Simulation summary

Crystal, Symmetry, Method, Formation energy from the elements [eV per atom]
YIn2GaO6, R3, PBE, -2.06